DFT results

With DFT (PBE), we obtain for NiSnO3 in R-3 an average electron effective mass of 0.24 m_e.

Calculations on Mg2Zn3O5 in Imm2 (+3% biaxial strain in the (010) plane) with DFT (PBEsol) yield an average electron effective mass of 0.22 m_e.

Calculations on calcium zinc oxide (CaZnO₂) in No. 160 (R3m atomic arrangement with 38% mixed pairs) with DFT (PBEsol) yield an average electron effective mass of 0.37 m_e.

With r2SCAN+D3(BJ), we obtain for NbGa₂SbO₈ in No. 8 an average electron effective mass of 0.45 m_e.

With DFT (PBE), we obtain for rubidium zirconium selenide (Rb₄ZrSe₄) in No. 215 (under biaxial strain of -2% in the (110) plane) (remark: doubtful) an average electron effective mass of 1.02 m_e.

With PBE+D3(BJ), we obtain for cadmium selenide (CdSe₅) in No. 31 an average electron effective mass of 0.71 m_e.

Calculations on PbHgSSe in P3m1 with DFT-LDA yield an average electron effective mass of 0.13 m_e.

With DFT (PBE), we obtain for dirubidium trisulfide in No. 36 (using the K₂S₃ cell parameters) an average electron effective mass of 0.56 m_e.

With DFT-LDA, we obtain for bismuth aluminum oxide (Bi₃AlO₆) in No. 146 an average electron effective mass of 1.53 m_e.

Calculations on Hf2ZrSnO8 in R3m with DFT (PBE) yield an average electron effective mass of 1.18 m_e.

Calculations on ZnSiO3 in Ibam with DFT (PBEsol) yield an average electron effective mass of 0.46 m_e.

With DFT-LDA, we obtain for ordered In₀.₂Al₀.₈P in No. 160 (-3% [0001] uniaxial strain) (remark: doubtful: the differences between the cells may be largely numerical noise or rounding) an average electron effective mass of 0.35 m_e.

With DFT-LDA, we obtain for AlBN₂ in No. 38 (external pressure of 1.5 GPa) an average electron effective mass of 0.46 m_e.

Calculations on Pb₂OF₅ in No. 12 with mBJ yield an average electron effective mass of 0.52 m_e.

Calculations on magnesium copper gallium oxide (Mg₄CuGaO₆) in No. 10 (external pressure of 8 GPa) with mBJ yield an average electron effective mass of 0.50 m_e.

Calculations on barium bismuth oxide (Ba₃Bi₂O₆) in No. 139 with DFT-LDA (remark: doubtful: the gap is so narrow that the bands may be inverted) yield an average electron effective mass of 0.60 m_e.

With DFT-LDA, we obtain for HfO2 in Pbcn an average electron effective mass of 0.96 m_e.

Calculations on scheelite hafnium germanate (-1.5% [100] uniaxial strain) with GLLB-SC yield an average electron effective mass of 0.49 m_e.

Calculations on tin hafnium oxide (SnHfO₄) in No. 113 (+3% [110] uniaxial strain) with DFT (r2SCAN) yield an average electron effective mass of 0.41 m_e.

With DFT (PBE), we obtain for zincblende Si₀.₅Ge₀.₅ ((001) in-plane biaxial strain of +1.5%, no out-of-plane cell relaxation) (remark: doubtful: the result may have an error that comes from the set-up or the analysis) an average electron effective mass of 0.29 m_e.

Calculations on cadmium tin oxide (CdSn₃O₄) in No. 99 with DFT (PBEsol) yield an average electron effective mass of 0.89 m_e.

With LAK, we obtain for scandium bismuth gallium oxide (ScBi₂GaO₆) in No. 146 (using the ScBi₂AlO₆ cell parameters) an average electron effective mass of 0.62 m_e.

With DFT (r2SCAN), we obtain for scandium zinc aluminum oxide (ScZnAlO₄) in No. 160 (under biaxial strain of -1.2% in the (0001) plane) an average electron effective mass of 0.44 m_e.

With DFT (PBEsol), we obtain for scandium bismuth oxide (Sc₃BiO₆) in No. 146 an average electron effective mass of 1.29 m_e.